orthorhombic ScGaAlN3 (Imm2) | PBEsol | distance from nitrogen to the furthest atom in its first coordination sphere: 2.185 Å